At the r²SCAN level, LaY2Pd [Pnma, No. 62] shows an on-site magnetic moment m_La of 0.09 μ_B, an on-site magnetic moment m_Y of 0.09 μ_B and an on-site magnetic moment m_Pd of 0.03 μ_B.

At the r²SCAN level, Na3Cd2PtO6 [C2/m] shows an on-site magnetic moment m_Pt of 0.30 μ_B.

At the r²SCAN level, Na3Ca2AmO6 [C2/m, No. 12] shows an on-site magnetic moment m_Am of 4.02 μ_B.

At the r²SCAN level, AgCuHg2F8 [P-1] shows an on-site magnetic moment m_Ag of 0.54 μ_B and an on-site magnetic moment m_Cu of -0.71 μ_B.

According to r²SCAN, Mn5GaS8 [F-43m, No. 216] has an on-site magnetic moment m_Ga of 0.05 μ_B.

According to r²SCAN, TiCo4Si2 [P42/mnm, No. 136] has an on-site magnetic moment m_Ti of 0.34 μ_B, an on-site magnetic moment m_Co of 1.54 μ_B and an on-site magnetic moment m_Si of -0.04 μ_B.

According to r2SCAN+U, Pu7GeCl12 [R-3] has an on-site magnetic moment m_Ge of -0.17 μ_B.

At the r²SCAN level, MnNiRhPt [Pmmm, No. 47] shows an on-site magnetic moment m_Ni of 0.85 μ_B and an on-site magnetic moment m_Pt of 0.18 μ_B.

According to r2SCAN+rVV10, GdScCCl2 [P3m1, No. 156] has an on-site magnetic moment m_Gd of 6.93 μ_B and an on-site magnetic moment m_C of -0.09 μ_B.

At the r²SCAN level, FeRh12B6 [Im-3, No. 204] shows an on-site magnetic moment m_Fe of 3.55 μ_B and an on-site magnetic moment m_Rh of 0.33 μ_B.

At the r²SCAN level, Ag2BiF6 [C2/m, No. 12] shows an on-site magnetic moment m_Ag of 0.32 μ_B.

According to r²SCAN, WNi14Ga [P4/mmm, No. 123] has an on-site magnetic moment m_W of -0.09 μ_B.

At the r²SCAN level, CrFePd14 [P4/mmm, No. 123] shows an on-site magnetic moment m_Cr of -3.28 μ_B and an on-site magnetic moment m_Fe of 3.60 μ_B.

At the r2SCAN+U level, LaMgNiFeO6 [Pc] shows an on-site magnetic moment m_Ni of 1.46 μ_B and an on-site magnetic moment m_Fe of 3.13 μ_B.

According to r2SCAN+rVV10, Ag2PuI6 [R3, No. 146] has an on-site magnetic moment m_Pu of 4.43 μ_B.

At the r²SCAN level, Sc2Co2In [Cmmm, No. 65] shows an on-site magnetic moment m_Sc of -0.20 μ_B and an on-site magnetic moment m_Co of 1.35 μ_B.